With transition-state theory on HSE06-D3(BJ)//r²SCAN+rVV10, we obtain for MoCl5 adsorbed on a full inhibitor layer of trimethoxy(phenyl)silane (bound by SiPh(OMe)3 + H* → SiC8H11O2* + CH4O; 1.8 per nm²) on amorphous Al2O3 with 7.2 OH per 100 Å² of surface (1.11 nm² slab cell, gas phase at 10 Pa) (remark: not checked against measurements; one patch of a glass that a learned potential made; the slab has a lower form; with estimated vibrations) a log₁₀ of the equilibrium fractional surface coverage of the undissociated molecule at 400 °C, reactions excluded of -7.0.
Calculations on the reaction Ru(dmbd)(CO)3 → Ru(dmbd)(CO)2* + CO (Ru(dmbd)(CO)3 = tricarbonyl(2,3-dimethylbutadiene)ruthenium) on hydroxylated monoclinic HfO2(-111), with 2.3 terminal OH and 2.3 bridging OH per nm² (1.31 nm² cell) with optB88-vdW//r²SCAN+rVV10 (remark: r2SCAN+rVV10 missed its lab check on barriers) yield an energy barrier with respect to the adsorbed state of 1.44 eV and a transition-state energy relative to the separated reactants of 0.36 eV.
Calculations on the reaction WCl5 → WCl4* + Cl* on bare Mo(110) surface (1.12 nm² of surface per supercell) with optB88-vdW//r²SCAN+rVV10 (remark: r2SCAN+rVV10 missed its lab check on barriers; a lower path may exist; a structure isn't fully relaxed) yield an energy barrier with respect to the adsorbed state of 0.03 eV and a transition-state energy relative to the separated reactants of -5.53 eV.
With HSE06-D3(BJ)//r²SCAN+rVV10, we obtain for the reaction C4H9S* → C4H8 + SH* at a full inhibitor layer of butanethiol (bound by BuSH + OH* → C4H9S* + H2O; 5.7 per nm²) on Co native oxide surface model: wurtzite CoO(0001), 5.7 OH/nm², all bridging (1.40 nm² of surface per supercell) (remark: r2SCAN+rVV10 missed its lab check on layers' densities and losses; a structure isn't fully relaxed) a reaction energy excluding product desorption of 1.00 eV, a ΔEr (gaseous product desorbed) of 1.21 eV and an energy cost of desorbing the volatile by-product of 0.21 eV.